Calculated properties

Rh80B20 in the amorphous state, quenched from the melt
functional: DFT-PBEsol
remark: a learned potential made the glass
typical distance from B to the nearest B: 3.13 Å
typical distance from B to the nearest Rh: 2.08 Å
typical distance from Rh to the nearest Rh: 2.58 Å

Mo (Im-3m), randomly placed interstitial B atoms, c = 3.0/100 per lattice site
functional: DFT-PBEsol
typical distance from B to the nearest B: 4.95 Å
typical distance from B to the nearest Mo: 2.00 Å
typical distance from Mo to the nearest Mo: 2.67 Å

NiSi (Pnma), randomly placed B atoms on Si sites, c = 6.2/100 per lattice site, or 12% relative to Si sites only
functional: DFT-PBEsol
remark: a cell changed shape, which a film might not allow
typical distance from B to the nearest B: 3.16 Å
typical distance from B to the nearest Si: 2.45 Å
typical distance from B to the nearest Ni: 2.08 Å
typical distance from Si to the nearest Si: 2.59 Å
typical distance from Si to the nearest Ni: 2.26 Å
typical distance from Ni to the nearest Ni: 2.56 Å

Ir (Fm-3m), randomly placed interstitial B atoms, c = 5.8/100 per lattice site
functional: DFT-PBEsol
typical distance from B to the nearest B: 2.82 Å
typical distance from B to the nearest Ir: 2.05 Å
typical distance from Ir to the nearest Ir: 2.65 Å